First-principles data

## ordered CdSe0.5Te0.5 (P3m1, No. 156)
HSE06@PBE results
theoretical max. energy gap near E_F: 0.757 eV
theoretical energy separation between the highest filled and lowest empty states: 0.757 eV

## NaLiAl2Se4 (C2221, No. 20), neutral F in an interstitial position (F_{i}), periodic cell with 32 atoms
DFT (LDA) results
remark: doubtful: the moment doesn't fit the electron count, so bands are partly filled on this k-mesh
theoretical max. energy gap near E_F: 2.252 eV
theoretical energy separation between the highest filled and lowest empty states: 0.000 eV